Simulation summary

[r2SCAN+U] V(CO3)2 in P21/c: stiffness coefficient c11 = 146 GPa, stiffness coefficient c12 = 16.4 GPa, stiffness coefficient c13 = 9.0 GPa, stiffness coefficient c22 = 18.8 GPa, stiffness coefficient c23 = 32.1 GPa, stiffness coefficient c33 = 146 GPa
[r2SCAN+U] CoTi(SO4)3 in Cc: stiffness coefficient c46 = -14.4 GPa
[DFT (r2SCAN)] Ge5TeSe4 in C2/m: stiffness coefficient c11 = 100 GPa, stiffness coefficient c12 = 42.1 GPa, stiffness coefficient c13 = 21.1 GPa, stiffness coefficient c22 = 118 GPa, stiffness coefficient c23 = 12.0 GPa, stiffness coefficient c33 = 106 GPa
[r2SCAN+U+rVV10] InV(BF4)F2 in P1: stiffness coefficient c44 = 6.6 GPa, stiffness coefficient c55 = 9.7 GPa, stiffness coefficient c66 = 19.4 GPa, stiffness coefficient c14 = 3.4 GPa, stiffness coefficient c15 = -0.3 GPa, stiffness coefficient c16 = 10.5 GPa
[DFT (r2SCAN)] Sm3Rh in Pnma: stiffness coefficient c44 = 1.4 GPa, stiffness coefficient c55 = 24.6 GPa, stiffness coefficient c66 = 25.6 GPa
[DFT (r2SCAN)] indium vanadate-V (remark: elastically unstable): stiffness coefficient c11 = 300 GPa, stiffness coefficient c12 = 135 GPa, stiffness coefficient c13 = 150 GPa, stiffness coefficient c22 = 233 GPa, stiffness coefficient c23 = 115 GPa, stiffness coefficient c33 = 318 GPa
[r2SCAN+rVV10] C4H2CsN3O4 in P21/c: stiffness coefficient c44 = 15.1 GPa, stiffness coefficient c55 = 18.6 GPa, stiffness coefficient c66 = 13.6 GPa, stiffness coefficient c15 = 6.7 GPa, stiffness coefficient c25 = 7.0 GPa, stiffness coefficient c35 = 7.0 GPa
[DFT (r2SCAN)] NaYbP2S6 in P-1: stiffness coefficient c11 = 46.0 GPa, stiffness coefficient c12 = 13.4 GPa, stiffness coefficient c13 = 18.9 GPa, stiffness coefficient c22 = 47.9 GPa, stiffness coefficient c23 = 20.9 GPa, stiffness coefficient c33 = 45.5 GPa